Task: estimate the Boltzmann equation in r2SCAN, with H's mass set to 16 result for Ba2MgH6 [#164] (temperature: 300, mass of: H, mass: 16.0).
Answer: relative coherence contribution to the lattice thermal conductivity at 300 K (BTE, r2SCAN, one element's mass changed) 9.53 %, Γ_4ph/Γ_total of heat-carrying phonons at 300 K (r2SCAN, BTE, mass of one element changed) 6.8 %, phonon mean free path at 50% cumulative lattice thermal conductivity at 300 K (BTE, r2SCAN, one element's mass changed) 15.2 nm, κL along a at 300 K (BTE, r2SCAN, one element's mass modified) 2.09 W m-1 K-1, κL along b at 300 K (r2SCAN, phonon BTE, modified mass for one element) 2.09 W m-1 K-1 and c-axis lattice thermal conductivity at 300 K from the Boltzmann transport equation in r2SCAN with the atomic mass of one element altered 2.55 W m-1 K-1